Calculations on a freestanding (100)-oriented tetragonal HfO2 (P42/nmc) thin film with a thickness of 8 cation layers (hkl in the 3.6 × 3.6 × 5.2 Å cell setting, O → 2 F substitution at a coverage of 1 per 37 Å² on each surface) with one-shot HSE06 on r2SCAN+rVV10 orbitals and geometries (remark: not checked against measurements; it may have no barrier to the lower form; only metastable; the k-mesh can miss a band edge) yield an ionisation energy (face with the higher vacuum level) of 9.72 eV, an ionisation energy (face with the lower vacuum level) of 9.09 eV, an electron affinity (face with the higher vacuum level) of 3.77 eV, an electron affinity (face with the lower vacuum level) of 3.14 eV and a calculated band gap (counting any surface states) of 6.0 eV. Calculations on a polar o-phase (Pca21) ZrO2 (010) film with 6 layers of metal ions and vacuum on both sides (pristine surfaces, 2×1 in-plane supercell, bulk polarization along c) with HSE06 on r2SCAN+rVV10 geometries (remark: this method missed its lab check; the k-mesh can miss a band edge) yield an ionisation energy (from the bulk band edge, mean of both faces) of 9.08 eV.